{"compound": "bare Ru(0001) vs. a-SiO2 (4.1 OH/nm²)", "system": "initial uptake of (2,4-dimethylpentadienyl)(ethylcyclopentadienyl)ruthenium after the inhibitor 3-hexyne (100 Pa; a full layer wherever it stays), precursor pressure of 10 Pa", "method": "transition-state theory on r²SCAN+rVV10 (no better than guessing on published processes)", "remark": "this method missed its lab check on sticking probabilities; first steps on ideal surfaces, not a film's selectivity; one patch of a glass that a learned potential made; the limits are for a further step that takes 1 s or no time; the slab has a lower form; this approach missed its lab check on selectivity; uptake on Ru(0001) is rough; uptake on SiO2 is rough", "lower estimate of log10 of the relative uptake rate, Ru(0001) vs. SiO2, at T = 150 °C": -21.3, "log10(uptake rate on Ru(0001) / uptake rate on SiO2) at 150 °C, upper limit": -13.6}